Calculated properties

| Formula | Symmetry | Functional | Magnetization M [μ_B/atom] |
|---|---|---|---|
| Ga2GeSiTe2 | R3m | r2SCAN+rVV10 | 0.00 |